Simulation summary

We ran r2SCAN on FeMnVGe [F-43m, No. 216] and found that its wavelength (dip in reflectance) is 540 nm and its reflectance (dip in reflectance) is 62 %.
We ran r2SCAN on La2Zn2N3 [C2/m] and found that its wavelength (dip in reflectance) is 620 nm and its reflectance (dip in reflectance) is 24 %.
We ran r2SCAN on Sn3AgPd4La2 [P-4m2, No. 115] and found that its wavelength (dip in reflectance) is 440 nm and its reflectance (dip in reflectance) is 35 %.
When HgCsTe2 [Cccm, No. 66] is calculated with r²SCAN+rVV10, the wavelength (dip in reflectance) is 440 nm and the reflectance (dip in reflectance) is 25 %.
We ran r2SCAN on SnTiPt2 [Cmcm, No. 63] and found that its wavelength (dip in reflectance) is 400 nm and its reflectance (dip in reflectance) is 49 %.
When PdNiS4 [C2/c, No. 15] is calculated with r²SCAN+rVV10, the wavelength (dip in reflectance) is 550 nm and the reflectance (dip in reflectance) is 30 %.
We ran r2SCAN on CaPd2Sn2 [P4/nmm] and found that its wavelength (dip in reflectance) is 400 nm and its reflectance (dip in reflectance) is 28 %.
When Y5SnSe4 [I4/m] is calculated with r²SCAN+rVV10, the wavelength (dip in reflectance) is 720 nm and the reflectance (dip in reflectance) is 18 %.
We ran r2SCAN on ordered ZrAs0.2P0.8 [Immm, No. 71] and found that its wavelength (dip in reflectance) is 580 nm and its reflectance (dip in reflectance) is 35 %.
We ran r2SCAN on Ti6Sb2S [P-62m] and found that its wavelength (dip in reflectance) is 410 nm and its reflectance (dip in reflectance) is 46 %.
When ZnCuRu2Sc4 [R-3m, No. 166] is calculated with r2SCAN, the wavelength (dip in reflectance) is 400 nm and the reflectance (dip in reflectance) is 40 %.
We ran r2SCAN on Zn12Cr [I4/mmm, No. 139] and found that its wavelength (dip in reflectance) is 630 nm and its reflectance (dip in reflectance) is 67 %.
We ran r2SCAN on Rh4NbSc3 [P4/mmm, No. 123] and found that its wavelength (dip in reflectance) is 420 nm and its reflectance (dip in reflectance) is 36 %.
We ran r2SCAN on AuPtScY [F-43m, No. 216] and found that its wavelength (dip in reflectance) is 430 nm and its reflectance (dip in reflectance) is 21 %.
We ran r2SCAN on GaCuPdTi [F-43m, No. 216] and found that its wavelength (dip in reflectance) is 500 nm and its reflectance (dip in reflectance) is 39 %.
We ran r²SCAN+rVV10 on K2Hg2Br5 [C2/m] and found that its wavelength (dip in reflectance) is 550 nm and its reflectance (dip in reflectance) is 7 %.
We ran r2SCAN on Zn2AuHf [F-43m, No. 216] and found that its wavelength (dip in reflectance) is 430 nm and its reflectance (dip in reflectance) is 42 %.
We ran r2SCAN on Pd3MgY2 [P-3m1, No. 164] and found that its wavelength (dip in reflectance) is 410 nm and its reflectance (dip in reflectance) is 28 %.
When Ru2NbSi [P4/mmm] is calculated with r2SCAN, the wavelength (dip in reflectance) is 490 nm and the reflectance (dip in reflectance) is 49 %.
We ran r2SCAN on Sc4NSe3 [Cmmm, No. 65] and found that its wavelength (dip in reflectance) is 390 nm and its reflectance (dip in reflectance) is 22 %.
When AgSnSeS [P4mm] is calculated with r²SCAN+rVV10, the wavelength (dip in reflectance) is 600 nm and the reflectance (dip in reflectance) is 17 %.
When AuAg2SbSe4 [I-4, No. 82] is calculated with r²SCAN+rVV10, the wavelength (dip in reflectance) is 740 nm and the reflectance (dip in reflectance) is 23 %.
When Bi5Ba4As2 [P2/m, No. 10] is calculated with r²SCAN+rVV10, the wavelength (dip in reflectance) is 390 nm and the reflectance (dip in reflectance) is 38 %.
We ran r2SCAN on GaZn2Rh4Zr [P4/mmm, No. 123] and found that its wavelength (dip in reflectance) is 650 nm and its reflectance (dip in reflectance) is 48 %.
When Sc2La2Sb2P [I4/mmm, No. 139] is calculated with r²SCAN+rVV10, the wavelength (dip in reflectance) is 660 nm and the reflectance (dip in reflectance) is 32 %.
We ran r2SCAN on CsTaNiS3 [P21/m] and found that its wavelength (dip in reflectance) is 440 nm and its reflectance (dip in reflectance) is 25 %.
We ran r2SCAN on CaAl3 [P63/mmc] and found that its wavelength (dip in reflectance) is 610 nm and its reflectance (dip in reflectance) is 64 %.
We ran r2SCAN on BiZn3Au4Ba2 [P-4m2, No. 115] and found that its wavelength (dip in reflectance) is 500 nm and its reflectance (dip in reflectance) is 61 %.
We ran r2SCAN on UPH [P-6m2, No. 187] and found that its wavelength (dip in reflectance) is 530 nm and its reflectance (dip in reflectance) is 38 %.
We ran r2SCAN on Zn2Cu2MgLa [P-3m1, No. 164] and found that its wavelength (dip in reflectance) is 480 nm and its reflectance (dip in reflectance) is 51 %.
When Al2Ga3Zr [Cmmm, No. 65] is calculated with r2SCAN, the wavelength (dip in reflectance) is 570 nm and the reflectance (dip in reflectance) is 59 %.
We ran r2SCAN on PdRh5Zr6 [Immm, No. 71] and found that its wavelength (dip in reflectance) is 480 nm and its reflectance (dip in reflectance) is 32 %.